Calculated properties

rhombohedral yttrium selenide Y2Se3(10-11) in R-3c, 8.8 Å thick film by HSE → mean nearest-neighbour distance 2.807 angstrom, height difference between the highest and lowest nuclei in the film 6.210 angstrom, separation of the closest pair of atoms 2.757 angstrom
tetragonal Ti6CoCu intermetallic in I4/mmm by N12 (remark: doubtful: it includes the strain energy of another functional's geometry) → ΔHf -0.11 eV/atom
AlPSe3 in R3, sheet, 1 layer by LDA (remark: doubtful) → ionization potential (IP) 4.88 eV
4Hc-TaSe2 in P63mc, Sn_Se defect (site 1 of 4), substituted fraction x = 1/24 by BEEF-vdW (remark: doubtful: it includes the strain energy of another functional's geometry) → energy of substitution 2.24 eV